Simulation summary

Formula; Symmetry; Functional; Colour CIELAB (L*); Colour CIELAB (a*); Colour CIELAB (b*); Colour CIELAB (C*)
MoSi; Pnma; r2SCAN meta-GGA; 76; 3; 5; 6